First-principles data

| formula | space group | method | enthalpy of formation [eV atom⁻¹] |
|---|---|---|---|
| Mg2ZrCu | P4/mmm | DFT (r2SCAN) | 0.01 |